{"compound": "wurtzite GaN", "system": "substitutional Mg on the Ga site, charge 0, spin 1/2, about C1 symmetry, nucleus: Ga with 4 N at 1.94 to 1.95 Å, 4.85 Å from the atom with the most spin", "method": "r2SCAN on HSE06 geometries", "remark": "may not be the lowest state of this charge; the cell is far too small for this state", "⁶⁹Ga quadrupole coupling constant [MHz]": 2.47, "∫(ρ↑ − ρ↓) dV over the atom's Voronoi cell [electrons]": -0.001}
{"compound": "beta-Ga2O3", "space_group": "C2/m", "system": "Cu on Ga's site, charge +1, spin 3/2, on the Ga site with 6 O at a mean 2.00 Å, about Cs symmetry, nucleus: Ga with 4 O at 1.81 to 1.93 Å, 3.48 Å from the atom with the most spin, mean of 2 alike", "method": "hybrid DFT (HSE06)", "⁶⁹Ga quadrupole coupling constant [MHz]": 36.1, "quadrupolar asymmetry parameter η_Q": 0.53, "∫(ρ↑ − ρ↓) dV over the atom's Voronoi cell [electrons]": -0.005, "s-orbital spin population in the atom's PAW sphere [electrons]": -0.003, "p-orbital spin population in the atom's PAW sphere [electrons]": -0.006, "N_d↑ − N_d↓ in the atom's PAW sphere [electrons]": 0.003}